Simulation summary

Si at one N site 0.8 Å deep in the N-terminated ε-TaN(10-11) slab, structural relaxation displaces silicon from the site / rev-vdW-DF2 / distance from Si to the nearest Ta: 2.57 Å